First-principles data

| compound | symmetry | functional | average distance from the Rb site to its 18 nearest neighbors [Å] |
|---|---|---|---|
| RbAgAu2Se2 | C2/m | DFT (r2SCAN) | 3.997 |